Formula; Symmetry; Functional; Remark; Result
Co2Ti5; #15; DFT-r2SCAN; -; "Ti 3d contribution to N(E_F) in states per eV per Ti atom 0.47; Co 3d contribution to N(E_F) in states per eV per Co atom 0.26"
GaAu9Ag2; #123; DFT-r2SCAN; -; "unscreened free-carrier plasma energy ħω_p 7.11 eV; minimum unscreened plasma energy over polarizations 6.96 eV; quasi-static Q_LSPR (−ε_1/ε_2) at 633 nm 2.4; solar absorptance at zero transmittance 22 %; VLT (10 nm film) 49 %; spectral width of the hyperbolic regime 0.00 eV"
Ag2Ga2Bi; P4/mbm; DFT-r2SCAN; -; "EFG tensor eigenvalue V_zz for Ag -1.47 ×10²¹ V/m²; η of the EFG at Ag 0.78; EFG tensor eigenvalue V_zz for Ga 5.00 ×10²¹ V/m²; η of the EFG at Ga 0.98; absolute value of eQV_zz/h at the gallium nucleus 20.7 MHz; highest ν_NQR(Ga) 11.9 MHz"
Ti3Cu2P6TeO24; #146; DFT-r2SCAN; -; mass density 3.51 g/cc
AmLi6O6; #166; r2SCAN shifted to the HSE06 gap; -; "refractive index for 589 nm light polarised normal to the c axis 2.00; refractive index n_c at 589 nm 1.87"
AuPdNi; #63; DFT-r2SCAN; -; "saturation magnetisation μ_0M_s 0.26 T; spin polarisation P(E_F) -41 %"
GaZnPtSr; #160; DFT-r2SCAN; -; "number of electrons in occupied 4p states per Ga atom 2.9; DOS-weighted average of E − E_F over occupied Ga 4p states -3.00 eV"
Ni6CrV2; #12; DFT-r2SCAN; -; calculated band gap 0.00 eV
PdRuLa2; #38; DFT-r2SCAN; -; "unscreened free-carrier plasma energy ħω_p 2.95 eV; minimum unscreened plasma energy over polarizations 2.64 eV; lowest plasmon frequency 12.06 eV; quasi-static Q_LSPR (−ε_1/ε_2) at 633 nm 0.02; solar absorptance at zero transmittance 45 %; VLT (10 nm film) 24 %"
C18H18O6Zn; C2; r2SCAN+rVV10; -; "bulk modulus divided by modulus of rigidity 2.23; longitudinal speed of sound 3.82 km/s; v_t 2.02 km/s; average speed of sound 2.26 km/s; Debye temperature 322 K; κ_min 1.0 W/mK"
C7H13NO2; #2; r2SCAN+rVV10; -; incompressibility 14 GPa
Ga2Mg3Ba2; #12; DFT-r2SCAN; -; incompressibility 30 GPa
RhCoLa2N; #123; DFT-r2SCAN; -; "elastic modulus c11 177 GPa; elastic modulus c12 72.7 GPa; elastic modulus c13 55.5 GPa; elastic modulus c33 270 GPa; elastic modulus c44 22.6 GPa; elastic modulus c66 37.3 GPa"
Sc2Ga; P63/mmc; DFT-r2SCAN; metallic, and in good metals electrons carry most of the heat; "bulk modulus divided by modulus of rigidity 1.67; longitudinal speed of sound 5.66 km/s; v_t 3.27 km/s; average speed of sound 3.63 km/s; Debye temperature 396 K; κ_min 0.91 W/mK"
Pd3Pt2Bi2; C2/m; DFT-r2SCAN; -; "real part of the relative permittivity at 633 nm -6.4; imaginary relative permittivity (2nk) at 633 nm 22"
rock-salt ScSe; Fm-3m; DFT-r2SCAN; -; "unscreened free-carrier plasma energy ħω_p 6.00 eV; lowest plasmon frequency 2.50 eV; photon-energy span of the clear window above the plasmon 0.00 eV; quasi-static Q_LSPR (−ε_1/ε_2) at 633 nm 1.5; solar absorptance at zero transmittance 36 %; VLT (10 nm film) 80 %"
SnAg14Mg; #123; DFT-r2SCAN; -; "R at λ = 450 nm 75 %; R at λ = 550 nm 82 %; R at λ = 633 nm 87 %; R at λ = 650 nm 88 %"
C6H2KN3O7; P21/m; r2SCAN+rVV10; -; elastic modulus c46 -1.3 GPa
NaAlH2; Pm; DFT-HSE06; -; calculated band gap 1.25 eV
Ti4O; #47; DFT-r2SCAN; -; "elastic modulus c44 76.7 GPa; elastic modulus c55 105 GPa; elastic modulus c66 87.7 GPa"
FeTlBr2F; #123; r2SCAN+U; -; "electron DOS effective mass 0.26 m_e; CB effective density of states at 300 K 3.4e+18 per cm³; splitting between the lowest CB and the next like-spin CB 0.20 eV; hole effective mass m_h* 0.52 m_e; density-of-states mass m_d* for holes 0.49 m_e; N_v at 300 K 8.7e+18 per cm³"
C9H8MnO6; #4; r2SCAN+rVV10; -; "average atomic basin volume of manganese from Bader analysis 10.0 Å3; average atomic basin volume of hydrogen from Bader analysis 4.9 Å3; average atomic basin volume of carbon from Bader analysis 8.9 Å3; average atomic basin volume of oxygen from Bader analysis 15.3 Å3"
Ni2CaF6; #162; r2SCAN+U; -; "electron DOS effective mass 9.5 m_e; CB effective density of states at 300 K 7.3e+20 per cm³; splitting between the lowest CB and the next like-spin CB 0.02 eV; energy of the opposite-spin conduction band minimum above the CBM 0.55 eV; hole effective mass m_h* 23 m_e; density-of-states mass m_d* for holes 27 m_e"
Sr3Sb2O; #55; r2SCAN+rVV10; -; "number of electrons in occupied 5s states per Sb atom 1.7; occupied Sb 5s band center relative to the valence band maximum -9.05 eV; number of electrons in occupied 5p states per Sb atom 4.4; occupied Sb 5p band center relative to the valence band maximum -2.14 eV; number of electrons in occupied 2p states per O atom 5.4; occupied O 2p band center relative to the valence band maximum -2.81 eV"
CrCoS2; #115; r2SCAN+rVV10; -; "number of electrons in occupied 3d states per Co atom 7.7; DOS-weighted average of E − E_F over occupied Co 3d states -2.35 eV; number of electrons in occupied 3d states per Cr atom 5.0; DOS-weighted average of E − E_F over occupied Cr 3d states -2.67 eV; number of electrons in occupied 3p states per S atom 4.6; DOS-weighted average of E − E_F over occupied S 3p states -4.58 eV"
BiAgSF2; #63; DFT-r2SCAN; -; "effective hole mass along the crystallographic c axis 1.0 m_e; hole effective mass along [100] 1.2 m_e"
VInBr4; #12; DFT-HSE06; -; "maximum absolute local magnetic moment on V (atomic-sphere integration) 2.51 μ_B; maximum absolute local magnetic moment on In (atomic-sphere integration) 0.29 μ_B; maximum absolute local magnetic moment on Br (atomic-sphere integration) 0.13 μ_B"
stannic sulfide; #166; r2SCAN+rVV10; -; "average atomic basin volume of tin from Bader analysis 14.4 Å3; average atomic basin volume of sulfur from Bader analysis 27.8 Å3"
Zr3NiC; Cmcm; DFT-r2SCAN; -; "spectral width of the hyperbolic regime 0.00 eV; avg. Im ε_inter for λ from 800 to 2500 nm 38"
CrBi3Se6; #11; r2SCAN+rVV10; -; "electron DOS effective mass 1.3 m_e; CB effective density of states at 300 K 3.6e+19 per cm³; splitting between the lowest CB and the next like-spin CB 0.00 eV; hole effective mass m_h* 1.1 m_e; density-of-states mass m_d* for holes 1.2 m_e; N_v at 300 K 3.2e+19 per cm³"
C10H17Cl4N3V; #2; r2SCAN+rVV10; -; net magnetization 0.00 μB/atom
InAgTi4; #65; DFT-r2SCAN; -; "imaginary part of the interband dielectric function at 3 eV 17; imaginary part of the interband dielectric function at 5 eV 6.7"